Simulation summary

ScBPAs [R3m] by DFT-r2SCAN → me* 0.52 m0